DFT (r2SCAN) run on Sc2InS (R-3m), +3% uniaxial strain along [1-100] finished: unit cell dimension a = 3.648 Å, c-axis lattice parameter = 22.42 Å, mass per unit volume = 4.647 g/cm³, mean NN distance = 2.681 Å, distance from sulfur to the closest atom in its first coordination shell = 2.549 Å, longest S bond length in the first coordination shell = 2.571 Å
r2SCAN+D3(BJ) run on C9H6FeO8 (No. 2) (remark: doubtful) finished: unit cell dimension a = 6.305 Å, c-axis lattice parameter = 10.63 Å
DFT (r2SCAN) run on Ti8Al4CN3 (P-3m1) finished: unit cell dimension a = 3.000 Å, c-axis lattice parameter = 27.28 Å, mass per unit volume = 4.256 g/cm³, mean NN distance = 2.272 Å, distance from aluminum to the closest atom in its first coordination shell = 2.822 Å, longest Al bond length in the first coordination shell = 3.000 Å
DFT-PBEsol run on W3MoCu2Al10 (No. 123) finished: unit cell dimension a = 5.303 Å, c-axis lattice parameter = 8.207 Å, mass per unit volume = 7.513 g/cm³, mean NN distance = 2.652 Å